a-SiO2 with an OH site density of 4.1 sites/nm², reaction [CH3O3S]* + HfCl4 → Cl* + [CH3O3S]HfCl3 at a full inhibitor layer of methanesulfonic acid (bound by MeSO3H + OH* → CH3SO3* + H2O; 3.4 per nm²), less one molecule per cell,, 1.45 nm² supercell | r2SCAN+rVV10 (remark: an unconfirmed saddle; one patch of a glass that a learned potential made; the slab has a lower form) | reacting Hf-O distance at the transition state: 2.49 Å | reacting Cl-Si distance at the transition state: 2.80 Å | reacting Hf-Cl distance at the transition state: 2.54 Å | reacting O-Si distance at the transition state: 1.77 Å